DFT results

* ordered PbS0.5Se0.5, nanosheet, +2% uniaxial strain along a shortest lattice vector: HSEsol (remark: doubtful) electron affinity 3.2 eV
* calcium hydride iodide, nanosheet, on the lattice of CaHBr: DFT-PBEsol electron affinity 2.8 eV
* Ge1 S1 Se1, nanosheet: DFT-PBE (remark: doubtful) electron affinity 5.6 eV
* ordered ZrNCl0.5Br0.5, nanosheet: DFT-HSE06 (remark: doubtful) electron affinity 4.5 eV
* ordered W0.5Mo0.5Te2, nanosheet, +1.2% biaxial strain in its plane: DFT-PBE electron affinity 4.0 eV
* Br1 O3, nanosheet: DFT-PBE electron affinity 7.2 eV
* In1 Sb1 Se2 Te1, nanosheet, on the lattice of BiSbSe2Te: DFT (LDA) (remark: doubtful) electron affinity 5.0 eV
* GeBrI, sheet: HSE06@PBE (remark: doubtful) electron affinity 3.7 eV
* tungsten disulfide, nanosheet: rev-vdW-DF2 electron affinity 4.0 eV
* Cd2 Cl6 Zn1, nanosheet: DFT-PBEsol electron affinity 4.0 eV
* ordered Ge0.5Sn0.5Cl2, nanosheet, on the lattice of CdSnCl4: DFT-PBE electron affinity 4.4 eV
* ordered SiAs0.5P0.5, nanosheet, +2% biaxial strain in its plane: DFT-PBE (remark: doubtful) electron affinity 4.0 eV
* Hf1 S3 Se1 Sn1, nanosheet, +0.8% uniaxial strain in its plane, at right angles to a shortest lattice vector: DFT-HSE06 electron affinity 6.1 eV
* ordered W0.5Mo0.5S1.25Se0.75, nanosheet: rSCAN (remark: doubtful) electron affinity 4.0 eV
* GaSe, sheet: DFT-PBE electron affinity 4.0 eV
* HfSTe, sheet: RPBE (remark: doubtful) electron affinity 4.6 eV